Task: estimate the RPBE//rev-vdW-DF2 result for the reaction CH3NCH* → CH3NC* + H* on Mo(111) (remark: not checked against measurements).
Answer: reaction energy relative to isolated adsorbed species, without coadsorbate interactions -0.42 eV

Q: What does r²SCAN+rVV10 give for the etch step *AuCl + *Cl → AuCl2(g) (the Au is an adatom, and takes Cl from the terrace) on Au(111) with a terrace Cl density of 3.4 per nm² (lateral cell area of 1.16 nm²) (remark: the saddle may be that of another motion)?
A: The zero-point correction to the activation barrier is 0.00 eV.

Task: estimate the a collision-limit estimate on CCSD(T)//PBE0-D3(BJ) result for the gas-phase reaction SnF2Cl2 → SnF2Cl + Cl (remark: not checked against measurements).
Answer: log10 of an upper bound on the high-pressure rate constant in s⁻¹ at 200 °C -21.3, log10 of an upper bound on the high-pressure rate constant in s⁻¹ at 300 °C -14.6 and log10 of an upper bound on the high-pressure rate constant in s⁻¹ at 400 °C -9.8

Task: estimate the PBEsol on r²SCAN geometries result for substitutional Au on the Ta site in amorphous Ta₃₆Si₁₄N₅₀ (averaged over the different sites) (remark: not checked against measurements; a learned potential made the glass; the glass settled further at some sites; only 1 site gave a value; sites were chosen for an easy hop of the host's atom).
Answer: barrier to jump into a neighbouring Ta vacancy 0.41 eV

Q: What does rev-vdW-DF2 give for the surface reaction SiClOC(CH₃)(CHC(CH₃)(O))(ads) → acac(ads) + SiCl(ads) on MnP-type RhSi(011) with Si termination (lattice parameters b < a < c) (acac: acetylacetonate) (remark: this method missed its lab check)?
A: The forward activation barrier from the adsorbed reactant is 1.35 eV.

Q: What does rev-vdW-DF2 give for the reaction Rh(C2H5)F* → Rh(C2H5)* + F* on Al/Rh-terminated RhAl(110) (remark: this method missed its lab check)?
A: The forward activation barrier from the adsorbed reactant is 0.16 eV.

Task: estimate the HSE06 hybrid DFT result for a B substitutional on Hf in monoclinic hafnia (space group P2₁/c) (charge state +1, total spin 1, approximate point group C1) (remark: a lower, rearranged state exists).
Answer: net spin magnetization summed over all B sites 0.00 electrons, net spin magnetization summed over all Hf sites -0.06 electrons and net spin magnetization summed over all O sites 2.06 electrons

Q: What does transition-state theory on r²SCAN+rVV10 give for the etch step Cl2(g) → Cl (on 1 Mg) + Cl (on 1 O) (Cl2 breaking its Cl-Cl bond) on pristine MgO(100) (periodic slab with a lateral area of 1.41 nm²) (remark: not checked against measurements; a lower path may exist)?
A: The log10 reaction rate (s⁻¹ per free site, from gas, 1 Torr, 250 °C) is 0.5, the log10 reaction rate (s⁻¹ per free site, from gas, 1 Torr, 600 °C) is 1.4, the log10 of the elementary-step rate constant in s⁻¹ from the adsorbed state at T = 25 °C is -2.6, the log10 of the elementary-step rate constant in s⁻¹ from the adsorbed state at T = 250 °C is 3.9 and the log10 of the elementary-step rate constant in s⁻¹ from the adsorbed state at T = 600 °C is 7.3.